First-principles data

Y-Mg-Ni-Al compound YMgNiAl$_3$ (space group Cmcm) by r2SCAN meta-GGA → E$_f$ -0.5 eV atom⁻¹
CsCl-type BiTh by r²SCAN+rVV10 → calculated energy band gap 0.0 eV